First-principles data

SOGGA predicts that Sn3Ge2 in Imma has a formation energy of 0.06 eV per atom.

HSE06 gives CoPdNi in C2/m (remark: doubtful: it includes the strain energy of another functional's geometry) a formation energy of -0.20 eV per atom.